## AlSiCN in No. 156
HSE06+D3 results
theoretical least direct gap: 5.62 eV
density: 3.33 g/cm³
energy above competing phases: 36 meV/atom

## ordered In0.5GaAl0.5O3 in No. 8
HSE06 hybrid DFT results
theoretical least direct gap: 4.11 eV

## SrTi(BO3)2 in R-3
HSE06 hybrid DFT results
theoretical least direct gap: 5.01 eV
theoretical band gap with spin-orbit coupling: 4.88 eV
density: 3.73 g/cm³
energy above competing phases: 6 meV/atom

## Sr3Al2O6 in No. 82
HSE06 hybrid DFT results
theoretical least direct gap: 5.30 eV
density: 3.86 g/cm³
energy above competing phases: -6 meV/atom
measured: Sr3Al2O6 (Pa-3): band gap = 6.3 eV

## ZnRh2O4 in Fd-3m
HSE06 hybrid DFT results
theoretical least direct gap: 2.90 eV
measured: optical gap = 2.1 eV (absorption onset, p-type)

## AgCd2InSe4 in No. 121
HSE06 hybrid DFT results
theoretical least direct gap: 1.17 eV
theoretical band gap with spin-orbit coupling: 1.08 eV

## SrMg2Ga2N4 in No. 12
HSE06 hybrid DFT results
theoretical least direct gap: 2.85 eV
theoretical band gap with spin-orbit coupling: 2.85 eV
density: 4.75 g/cm³
energy above competing phases: -27 meV/atom
measured: SrMg2Ga2N4 (tetragonal, I4/m): density = 4.77 g/cm³ (173 K, calculated from X-ray cell)

## BaZn2O3 in No. 71
HSE06 hybrid DFT results
theoretical least direct gap: 3.69 eV